Calculated properties

aqueous cleavage of the Si-N bond of the silicon oxynitride cluster model Si(OSiH3)(NH2)2-NHSiH3 by HF with H3PO4, 1 M pre-complexed etchant, +3 explicit H2O, associative route
functional: ωB97M-V/C-PCM//B3LYP-D4
remark: this method missed its lab check; the change with temperature is unreliable; probably overstates the barrier, as another protonated group would leave first; another of the molecules may react from a side branch more easily; ωB97M-V's Si-N barriers are far below those from measured etch rates
log10 of the Eyring rate per bond in s⁻¹ (80 °C, 1 mol/L of preassociated etchant): 0.9
log10 of the Eyring rate per bond in s⁻¹ (160 °C, 1 mol/L of preassociated etchant): 3.3

Si–H oxidation in SiH(SiH3)2–H (Si cluster model) by H2O2(aq), etchant 1 mol/L, concerted oxidation, no added explicit water molecules
functional: DLPNO-CCSD(T)/CBS//B3LYP-D4 plus ωB97M-V/SMD solvation
remark: this method missed its lab check; the change with temperature is unreliable; another saddle is lower in this method
log10 of the Eyring rate per bond in s⁻¹ (80 °C, 1 mol/L of etchant): -14.6

the aqueous cleavage of the Si-Si bond of Si(OH)3-SiH2F (a cluster model of silicon) by HF2⁻, 3 further explicit waters, etchant at 1 mol/L, associative path
functional: LC-ωPBE-D3(BJ)/SMD//B3LYP-D4
remark: this method missed its lab check; the change with temperature is unreliable
log10 of the Eyring rate per bond in s⁻¹ (80 °C, 1 mol/L of etchant): -0.7

aqueous reaction of HF plus H3O⁺ with B(OH)F-OSi(OH)3 (a cluster representing borosilicate glass) that breaks the B-O bond, 1 M pre-complexed etchant, +3 explicit H2O, associative route
functional: ωB97M-V/SMD//B3LYP-D4
remark: this method missed its lab check; rough, as its top isn't a saddle
log10 of the Eyring rate per bond in s⁻¹ (25 °C, 1 mol/L of preassociated etchant): 5.3

the aqueous cleavage of the Ga-N bond of [Ga(OH)3-NH2]⁻ (a cluster model of GaN in an alkali) by H3PO4, 3 further explicit waters, etchant at 1 mol/L, a path on which the metal first binds the new group
functional: ωB97M-V/SMD//B3LYP-D4
remark: this method missed its lab check; the metal has fewer neighbors than in many solids, so may react far more easily than its film; the metal may hold too few waters; ωB97M-V's barriers on metals are below measured ones
log10 of the Eyring rate per bond in s⁻¹ (25 °C, 1 mol/L of etchant): 7.4

aqueous cleavage of the Si-C bond of SiH-CH2 at a corner of the cage Si4(CH2)6, whose other corners bear H (a cluster model of SiC) by water, associative route in pure H₂O, 3 explicit waters in addition to the reactants
functional: r2SCAN-D4/SMD//B3LYP-D4
remark: this method missed its lab check; the change with temperature is unreliable
log10 of the Eyring rate per bond in s⁻¹ (80 °C, in pure water): -19.2
log10 of the Eyring rate per bond in s⁻¹ (160 °C, in pure water): -14.7

splitting of the germanium model compound GeH(OH)2-GeH3 at the Ge-Ge bond by the NH2O⁻ anion in water, microsolvated by 3 extra waters, 1 mol/L etchant, associative route
functional: LC-ωPBE-D3(BJ)/SMD//B3LYP-D4
remark: this method missed its lab check; the change with temperature is unreliable; ωB97M-V's barriers for Ge and SiGe are far above those from measured etch rates
log10 of the Eyring rate per bond in s⁻¹ (80 °C, 1 mol/L of etchant): -1.4

aqueous H2O2/NH3 oxidation of the Si-H bond, with Si(SiH3)(OH)2-H as a cluster model of silicon, microsolvated by 3 additional waters, 1 M etchant with its components preassociated, oxidation via a stepwise route
functional: DLPNO-CCSD(T)/CBS//B3LYP-D4 plus ωB97M-V/SMD solvation
remark: this method missed its lab check; the change with temperature is unreliable
log10 of the Eyring rate per bond in s⁻¹ (80 °C, 1 mol/L of preassociated etchant): 1.5

aqueous reaction Ti(OSiH3)2(OH)-OSiH3 + F⁻ (Ti–O cleavage, Ti silicate cluster model), 3 additional explicit H₂O, etchant at 1 mol L⁻¹, path starting with binding of the new group at the metal center
functional: r2SCAN-D4/SMD//B3LYP-D4
remark: this method missed its lab check; the change with temperature is unreliable; the metal has fewer neighbors than in many solids, so may react far more easily than its film; the metal may hold too few waters; ωB97M-V's barriers on metals are below measured ones; forms with a further bridge, which can be much lower, were left out
log10 of the Eyring rate per bond in s⁻¹ (80 °C, 1 mol/L of etchant): 7.6

aqueous cleavage of the Si-N bond of SiH3-NHSiH3 (a cluster model of hydrogen-rich nitride or polysilazane) by F⁻, microsolvated by 3 extra waters, 1 mol/L etchant, associative route
functional: ωB97M-V/C-PCM//B3LYP-D4
remark: this method missed its lab check; rough, as its top isn't a saddle; ωB97M-V's Si-N barriers are far below those from measured etch rates
log10 of the Eyring rate per bond in s⁻¹ (25 °C, 1 mol/L of etchant): -1.3

aqueous-phase scission of the Si-O linkage by OH⁻ in the Si(CH3)F2-OSiH3 cluster representing an organosilicate low-κ dielectric, microsolvated by 3 extra waters, 1 mol/L etchant, associative route
functional: ωB97M-V/C-PCM//B3LYP-D4
remark: this method missed its lab check; the change with temperature is unreliable
log10 of the Eyring rate per bond in s⁻¹ (80 °C, 1 mol/L of etchant): 4.7

the aqueous cleavage of the Mo-O bond of MoO2(OH)-OMoO2OH (a cluster model of MoO3) by HF2⁻, 6 further explicit waters, etchant at 1 mol/L, a path on which the metal first binds the new group
functional: PBE0-D3(BJ)/SMD//B3LYP-D4
remark: this method missed its lab check; the change with temperature is unreliable; the metal has fewer neighbors than in many solids, so may react far more easily than its film; the metal may hold too few waters; ωB97M-V's barriers on metals are below measured ones; forms with a further bridge, which can be much lower, were left out
log10 of the Eyring rate per bond in s⁻¹ (80 °C, 1 mol/L of etchant): 8.4

Si(SiH3)2F-SiH3 + HF + H3O⁺ (aqueous Si–Si cleavage, Si cluster model), 1 M pre-complexed etchant, +3 explicit H2O, associative route
functional: ωB97M-V/C-PCM//B3LYP-D4
remark: this method missed its lab check; the change with temperature is unreliable
log10 of the Eyring rate per bond in s⁻¹ (80 °C, 1 mol/L of preassociated etchant): -11.3

Si-Ge bond breaking by H2O in the water-solvated Si(GeH3)(OH)F-GeH3 cluster model of SiGe, associative route in pure H₂O, 3 explicit waters in addition to the reactants
functional: LC-ωPBE-D3(BJ)/SMD//B3LYP-D4
remark: this method missed its lab check; the change with temperature is unreliable; ωB97M-V's barriers for Ge and SiGe are far above those from measured etch rates
log10 of the Eyring rate per bond in s⁻¹ (80 °C, in pure water): -1.1
log10 of the Eyring rate per bond in s⁻¹ (160 °C, in pure water): -0.2

the aqueous oxidation of the Zn-Te bond of Zn(OH)(H2O)2-TeH (a cluster model of ZnTe) by Br2, 3 further explicit waters, etchant at 1 mol/L, multistep oxidation
functional: ωB97M-V/C-PCM//B3LYP-D4
remark: this method missed its lab check; the change with temperature is unreliable; the metal has fewer neighbors than in many solids, so may react far more easily than its film; the metal may hold too few waters; ωB97M-V's barriers on metals are below measured ones
log10 of the Eyring rate per bond in s⁻¹ (80 °C, 1 mol/L of etchant): 10.8

the aqueous oxidation of the Ge-Ge bond of GeH(GeH3)(OH)-GeH3 (a cluster model of germanium) by H2SO5, 3 further explicit waters, etchant at 1 mol/L, its parts already together, multistep oxidation
functional: LC-ωPBE-D3(BJ)/SMD//B3LYP-D4
remark: this method missed its lab check; the change with temperature is unreliable; B3LYP-D4 and ωB97M-V disagree, so the saddle may be misplaced; ωB97M-V's barriers for Ge and SiGe are far above those from measured etch rates
log10 of the Eyring rate per bond in s⁻¹ (80 °C, 1 mol/L of preassociated etchant): -7.0
log10 of the Eyring rate per bond in s⁻¹ (130 °C, 1 mol/L of preassociated etchant): -5.6

aqueous cleavage of the Si-N bond of Si(SiH3)(NH2)2-NHSiH3 (a cluster model of silicon-rich nitride) by HF with H3O⁺, 1 M pre-complexed etchant, +3 explicit H2O, associative route
functional: r2SCAN-D4/SMD//B3LYP-D4
remark: this method missed its lab check; the change with temperature is unreliable; probably overstates the barrier, as another protonated group would leave first; ωB97M-V's Si-N barriers are far below those from measured etch rates
log10 of the Eyring rate per bond in s⁻¹ (80 °C, 1 mol/L of preassociated etchant): 7.4

Ge–Ge scission by HF in aqueous media (germanium modeled as the Ge(GeH3)(OH)F–GeH3 cluster), microsolvated by 3 extra waters, 1 mol/L etchant, associative route
functional: ωB97M-V/C-PCM//B3LYP-D4
remark: this method missed its lab check; the change with temperature is unreliable; ωB97M-V's barriers for Ge and SiGe are far above those from measured etch rates
log10 of the Eyring rate per bond in s⁻¹ (80 °C, 1 mol/L of etchant): -10.8

the aqueous cleavage of the Sn-O bond of Sn(OH)3-OSn(OH)2CH3 (a cluster model of a tin-oxo resist) by OH⁻, 3 further explicit waters, etchant at 1 mol/L, hydrolysis
functional: ωB97M-V/C-PCM//B3LYP-D4
remark: this method missed its lab check; the change with temperature is unreliable; the metal has fewer neighbors than in many solids, so may react far more easily than its film; the metal may hold too few waters; ωB97M-V's barriers on metals are below measured ones; forms with a further bridge, which can be much lower, were left out
log10 of the Eyring rate per bond in s⁻¹ (80 °C, 1 mol/L of etchant): 6.9

reaction Si(OH)2F-OH + H3PO4 + H3O⁺ (Si–O cleavage, aq), 1 M pre-complexed etchant, +3 explicit H2O, associative route
functional: PBE0-D3(BJ)/SMD//B3LYP-D4
remark: this method missed its lab check; the change with temperature is unreliable
log10 of the Eyring rate per bond in s⁻¹ (80 °C, 1 mol/L of preassociated etchant): 3.9
log10 of the Eyring rate per bond in s⁻¹ (160 °C, 1 mol/L of preassociated etchant): 3.6

Hf-O bond cleavage in Hf(OH)3-OHf(OH)3 by (COOH)2(aq), with Hf(OH)3-OHf(OH)3 as a model cluster for HfO2, 3 additional explicit H₂O, etchant at 1 mol L⁻¹, path starting with binding of the new group at the metal center
functional: r2SCAN-D4/SMD//B3LYP-D4
remark: this method missed its lab check; the change with temperature is unreliable; the metal has fewer neighbors than in many solids, so may react far more easily than its film; the metal may hold too few waters; ωB97M-V's barriers on metals are below measured ones; forms with a further bridge, which can be much lower, were left out
log10 of the Eyring rate per bond in s⁻¹ (80 °C, 1 mol/L of etchant): 4.8

the aqueous cleavage of the Sc-N bond of ScCl2(H2O)-NHSc(OH)2(H2O) (a cluster model of ScN) by acid hydrolysis with H3O⁺, 3 further explicit waters, etchant at 1 mol/L, hydrolysis
functional: r2SCAN-D4/SMD//B3LYP-D4
remark: this method missed its lab check; the change with temperature is unreliable; the metal has fewer neighbors than in many solids, so may react far more easily than its film; the metal may hold too few waters; ωB97M-V's barriers on metals are below measured ones; forms with a further bridge, which can be much lower, were left out
log10 of the Eyring rate per bond in s⁻¹ (80 °C, 1 mol/L of etchant): 4.3
log10 of the Eyring rate per bond in s⁻¹ (160 °C, 1 mol/L of etchant): 5.7

attack of HF2⁻, accompanied by NH4⁺, that cleaves the Ge–Si bond of Ge(SiH3)2(OH)-SiH3 (a molecular model of SiGe) in water, extra explicit H2O: 3, etchant: 1 mol/L, preassociated, pathway: direct, no adduct
functional: ωB97M-V/C-PCM//B3LYP-D4
remark: this method missed its lab check; the change with temperature is unreliable; ωB97M-V's barriers for Ge and SiGe are far above those from measured etch rates
log10 of the Eyring rate per bond in s⁻¹ (80 °C, 1 mol/L of preassociated etchant): -11.9

the aqueous cleavage of the Si-Si bond of SiF-Si at a corner of a ten-atom cage cut from silicon and capped with H, as on a (111) face (a cluster model of silicon) by water (helped by H3PO4), 3 further explicit waters, etchant at 1 mol/L, associative path
functional: PBE0-D3(BJ)/SMD//B3LYP-D4
remark: this method missed its lab check; the change with temperature is unreliable
log10 of the Eyring rate per bond in s⁻¹ (80 °C, 1 mol/L of etchant): -4.6
log10 of the Eyring rate per bond in s⁻¹ (160 °C, 1 mol/L of etchant): -3.3

reaction Si(OH)3-SiH2PH2 + OH⁻ in water that cleaves the Si-Si bond (cluster model of P-doped silicon), microsolvated by 3 extra waters, 1 mol/L etchant, associative route
functional: PBE0-D3(BJ)/SMD//B3LYP-D4
remark: this method missed its lab check; the change with temperature is unreliable
log10 of the Eyring rate per bond in s⁻¹ (80 °C, 1 mol/L of etchant): 3.8

aqueous cleavage of the Si-O bond of SiH(SiH3)2-OH (a cluster model of silicon) by F⁻, microsolvated by 3 extra waters, 1 mol/L etchant, associative route
functional: r2SCAN-D4/SMD//B3LYP-D4
remark: this method missed its lab check; rough, as its top isn't a saddle
log10 of the Eyring rate per bond in s⁻¹ (25 °C, 1 mol/L of etchant): -1.8

Cd–Se oxidation by H2O2(aq) in CdSe modeled as the Cd(OH)(H2O)2-SeH cluster, 1 M etchant, +3 explicit H2O, multi-step oxidation
functional: r2SCAN-D4/SMD//B3LYP-D4
remark: this method missed its lab check; the change with temperature is unreliable; the metal has fewer neighbors than in many solids, so may react far more easily than its film; the metal may hold too few waters; ωB97M-V's barriers on metals are below measured ones
log10 of the Eyring rate per bond in s⁻¹ (80 °C, 1 mol/L of etchant): 4.0

OH⁻-induced Si–Si cleavage of SiF3-SiH(SiH3)2 in water (cluster model for Si), microsolvated by 3 extra waters, 1 mol/L etchant, associative route
functional: LC-ωPBE-D3(BJ)/SMD//B3LYP-D4
remark: this method missed its lab check; the change with temperature is unreliable
log10 of the Eyring rate per bond in s⁻¹ (80 °C, 1 mol/L of etchant): 2.2

F⁻-induced Sn–O bond scission in the SnO2 model cluster Sn(OH)F2-OSn(OH)3 in water, 3 additional explicit H₂O, etchant at 1 mol L⁻¹, path starting with binding of the new group at the metal center
functional: PBE0-D3(BJ)/SMD//B3LYP-D4
remark: this method missed its lab check; the change with temperature is unreliable; the metal has fewer neighbors than in many solids, so may react far more easily than its film; the metal may hold too few waters; ωB97M-V's barriers on metals are below measured ones; forms with a further bridge, which can be much lower, were left out
log10 of the Eyring rate per bond in s⁻¹ (80 °C, 1 mol/L of etchant): 3.2

OH⁻-induced Si–Si cleavage of Si(SiH3)(OH)2-SiH3 in water (cluster model for Si), no additional explicit waters, 1 M etchant, associative pathway
functional: r2SCAN-D4/SMD//B3LYP-D4
remark: this method missed its lab check; the change with temperature is unreliable; with so few waters the barrier may be far off
log10 of the Eyring rate per bond in s⁻¹ (80 °C, 1 mol/L of etchant): 4.2

solution-phase oxidation of the Si-Si linkage of Si(OH)3-Si(GeH3)3 (a molecular cluster representing SiGe) by HO2⁻ in water, 1 M etchant, +3 explicit H2O, multi-step oxidation
functional: ωB97M-V/C-PCM//B3LYP-D4
remark: this method missed its lab check; the change with temperature is unreliable
log10 of the Eyring rate per bond in s⁻¹ (80 °C, 1 mol/L of etchant): 7.9

Si–H bond-breaking reaction of SiH2(OH)-H with water in the aqueous phase, associative route in pure H₂O, 3 explicit waters in addition to the reactants
functional: LC-ωPBE-D3(BJ)/SMD//B3LYP-D4
remark: this method missed its lab check; the change with temperature is unreliable
log10 of the Eyring rate per bond in s⁻¹ (80 °C, in pure water): -4.5
log10 of the Eyring rate per bond in s⁻¹ (160 °C, in pure water): -2.8